| Formula | Case | Theory | Remark | Quadrupole coupling C_Q of ¹⁷O [MHz] |
|---|---|---|---|---|
| InGaZnO4 quenched into the amorphous state at 3 K ps⁻¹ | O atom (bonded to 1 In and 2 Ga; 2.63 Å from the defect) at an O vacancy holding two H (charge 0; as two H on metals; the missing O was bonded to 2 In and 1 Ga; nearest metals Ga at 1.9 Å, In at 2.0 Å, In at 2.5 Å, Zn at 3.1 Å and Ga at 3.4 Å) | HSE06 on r²SCAN geometries | such values missed their lab check; a learned potential made the glass | 5.56 |
| amorphous In-Ga oxide (In:Ga = 1:5) | O atom (bonded to 3 Ga at 1.83 to 2.06 Å), defect-free, quenched sample 2 | LAK on r²SCAN geometries | such values missed their lab check; a learned potential made the glass | 5.41 |
| non-crystalline In–Ga–Zn oxide with [In]:[Ga]:[Zn] = 2:1:1 | O atom (bonded to 2 In and 2 Zn at 1.97 to 2.24 Å), defect-free, quenched sample 1 | r²SCAN with semicore states | such values missed their lab check; a learned potential made the glass; the sign means little, as η is near 1 | -1.93 |
| amorphous In-Ga-Zn oxide (In:Ga:Zn = 4:2:3) | O atom (bonded to 2 In, 1 Ga and 1 Zn; 3.35 Å from the defect) at interstitial H (charge -1; as H on metal; nearest metals Zn at 1.7 Å, Zn at 1.8 Å, In at 2.4 Å, In at 3.2 Å and Ga at 3.2 Å) | HSE06 on r²SCAN geometries | such values missed their lab check; a learned potential made the glass; usually not the lowest form at this charge; includes a lasting rearrangement of the glass | -3.86 |